Computed values

AuKSe [Cmcm], Mg-for-Au substitution, 1 out of 8 / PBEsol / substitution energy: -0.05 eV